Calculated properties

| compound | symmetry | system | method | (001) out-of-plane strain [%] |
|---|---|---|---|---|
| Ba2HfTe4 | I4/mmm, no. 139 | (001) in-plane biaxial strain of +2.4% | GGA-PBEsol | -1.302 |
| La2PdCuSb4 | P-4m2, no. 115 | (001) in-plane biaxial strain of -1.5% | GGA-PBEsol | 1.905 |
| WGeSi | I4mm, no. 107 | (001) in-plane biaxial strain of -2% | GGA-PBE | 0.979 |
| defect chalcopyrite HgGa2Se4 | I-4 | +2% biaxial strain in the (001) plane | r²SCAN | -2.322 |
| LaGdCuO4 | I4mm, no. 107 | (001) in-plane biaxial strain of +0.75% | GGA-PBE | -0.408 |
| TiV4Si3 | I4/mcm, no. 140 | (001) in-plane biaxial strain of +3% | GGA-PBE | -1.644 |
| Hf2SnSiO8 | I-4m2, no. 119 | (001) in-plane biaxial strain of +1% | r²SCAN | -0.631 |
| tetragonal BaTiO3 | P4mm, no. 99 | (001) in-plane biaxial strain of +1% | GGA-PBEsol | -1.143 |